Computed values

Compound & Space group & Method & Width of the hyperbolic region [eV] & Absorptive part ε_2 of the interband dielectric function averaged from 800 to 2500 nm \\
\hline
Cu2Zn8Ga & C2/m & r²SCAN & 0.00 & 60 \\
Sc2MoRh9 intermetallic & P4/mmm, #123 & r²SCAN & 0.00 & 61 \\
BaZn3F9 (barium zinc fluoride) & P6/mmm, #191 & r²SCAN & 0.24 & 1.0 \\
YbZn2 & Imma & r²SCAN & 0.00 & 50 \\